Computed values

Task: estimate the DD-RSH-CAM result for Ba2Cu2Cd2Te5 (barium copper cadmium telluride) (C2/m, #12).
Answer: calculated energy band gap 1.8 eV

Q: What does WC give for the Cd-In compound Cd3In (Pm-3m, #221)?
A: The average volume per atom is 22 Å^3/atom.

Q: What does r2SCAN give for the Ti-Mn-Ir-Ni compound TiMnIrNi (P4_2/mmc, #131) (keeping the TiMnIrRu lattice)?
A: The second-order elastic constant C44 is 99.70 GPa and the largest atomic spin magnetic moment is 3.945 μ_B.

Task: estimate the optB86b-vdW result for ordered SnS0.25Se0.75 (C2/m, #12) (uniaxial strain ε = -2.4% along [001]).
Answer: average volume per atom 26 Å^3/atom

Task: estimate the BEEF-vdW result for VNiGe (vanadium nickel germanide) (P-62m, #189) (remark: doubtful: it includes the strain energy of another functional's geometry).
Answer: formation energy -0.3 eV atom⁻¹

Task: estimate the HSE06 result for RhSi2 (rhodium silicide) (Fm-3m, #225).
Answer: calculated energy band gap 0.0 eV

Task: estimate the r2SCAN result for Al2Te3 (aluminum telluride) (C2/c, #15).
Answer: density of states within about 0.2 eV of the Fermi energy 0.224 states/eV per atom

Task: estimate the PET-MAD-S 1.6 (machine-learned potential) result for Au2CuSb (P4/mmm).
Answer: Hill-averaged shear modulus GH 11.35 GPa, VRH Young's modulus 32.90 GPa, second-order elastic constant C11 126.8 GPa, second-order elastic constant C12 108.8 GPa, second-order elastic constant C13 103.8 GPa and second-order elastic constant C33 106.5 GPa

Q: What does WC give for Pt2Pb5 (R-3m)?
A: The average volume per atom is 27 Å^3/atom.

Task: estimate the HSE06 result for rhombohedral perovskite LaGaO3 (external pressure of 4.5 GPa).
Answer: change in cell volume -2.234 %

Q: What does optPBE-vdW give for the Ti-Au compound TiAu4 (I4/m, #87) (biaxial ε∥ = +1%, (001) plane) (remark: doubtful: the average over energy may be far from the value at the Fermi level itself, and can even change the other way)?
A: The density of states within about 0.2 eV of the Fermi energy is 0.738 states/eV per atom.

Task: estimate the WC result for Nb3P2 (niobium phosphide) (P4/mbm, #127) (keeping the Nb3B2 lattice).
Answer: density of states within about 0.2 eV of the Fermi energy 0.541 states/eV per atom